DFT results

Ba3SrNb2O9 [P-3m1], Si substituting for O (6-fold site), 1 in 18 by r²SCAN+D3(BJ) (remark: doubtful: the moment doesn't fit the electron count, so bands are partly filled on this k-mesh) => net spin magnetisation per cell 0.875 μB, maximum local spin moment 0.353 μB
rhombohedral Zn2In2S5 [R3m], gallium replacing zinc (site 1 of 2), 1 out of 8 by rVV10 (remark: doubtful) => net spin magnetisation per cell 0.308 μB, maximum local spin moment 0.028 μB